Simulation summary

4H-SiC, P interstitial (P_i), polytype 4H, total charge Q = +1
functional: PBEsol
remark: from a small supercell, whose images affect the defect strongly
minimum phosphorus–carbon separation r_min: 1.76 angstrom
P–C stretching force constant for the nearest C atom: 17.7 eV/Å²
separation of phosphorus from its 2nd nearest neighbouring carbon atom: 1.83 angstrom
k_stretch(P–C) for the 2nd closest C atom to P: 12.5 eV/Å²
minimum phosphorus–silicon separation r_min: 2.03 angstrom
P–Si stretching force constant for the nearest Si atom: 25.0 eV/Å²